DFT results

crystal, symmetry, system, functional, result
TaRuCo2, "P4/mmm, no. 123", "Pd at the Ru position, 12.5% Pd-doped", PBE, electronic DOS in a window of about ±0.4 eV centered on the Fermi energy 1.084 states/eV per atom
CdTl2In2As4Se, R3m, -, MACE-MPA-0+D3(BJ) (machine-learned potential), elastic tensor component C44 11.73 GPa; ω_max(Γ) of the simulation cell 215.8 1/cm; mixing energy relative to CdIn4As4Se and CdTl4As4Se in the R3m structure -1.602 meV atom⁻¹
ordered Si0.25Ge0.75, "P-4m2, no. 115", -, GFN1-xTB (tight binding), bulk modulus B0 73 GPa
Cu3Sn, "P63/mmc, no. 194", "(0001) face, 8.5 Å thick layer", LDA (VWN), electronic DOS in a window of about ±0.2 eV centered on the Fermi energy 0.279 states/eV per atom